First-principles data

According to GGA-PBEsol, MgIrSn (space group #216) (wavelength: 633, thickness: 10) has a mean absorption cross section per unit volume of a small sphere in water at wavelengths from 400 to 700 nm of 23.2 μm² per μm³, a mean absorption cross section per unit volume of a small sphere in water at wavelengths from 700 to 1350 nm of 4.6 μm² per μm³ and an imaginary part of the interband dielectric function averaged over 800–2500 nm of 23.5.
According to GGA-PBEsol, Pd3Pt2ZnSe (space group #25) (wavelength: 633, thickness: 10) has a mean absorption cross section per unit volume of a small sphere in water at wavelengths from 400 to 700 nm of 15.0 μm² per μm³, a mean absorption cross section per unit volume of a small sphere in water at wavelengths from 700 to 1350 nm of 2.6 μm² per μm³ and an imaginary part of the interband dielectric function averaged over 800–2500 nm of 67.0.